Calculations on NbW2Ta3 [#123] with HSE yield a theoretical band gap of 0.00 eV. Calculations on Ga2Co3B2 [#65] (in the Co3Al2B2 lattice) with HSEsol yield a theoretical band gap of 0.00 eV. Calculations on In3Au3AlAs7 [R3m] (on the lattice of In3Ga3AlAs7) with HISS yield a theoretical band gap of 0.00 eV. Calculations on zirconium(IV) sulfide (ZrS2) [#87] with HSE yield a theoretical band gap of 2.02 eV. Experiment gives ZrS2 (P-3m1) a band gap of 1.7 eV. Calculations on TiZrCN [R3m] (on the lattice of HfZrCN) with HSE yield a theoretical band gap of 0.00 eV. With LDA, we obtain for GaSnInF6 [#143] a theoretical band gap of 2.91 eV. With HSE, we obtain for B4P3Sb [P3m1] a theoretical band gap of 0.60 eV. With GW (G0W0@PBEsol), we obtain for anatase-type stannic oxide [#141] a theoretical band gap of 3.43 eV. As measured, SnO2 (P42/mnm) has a band gap of 3.47 eV (298 K).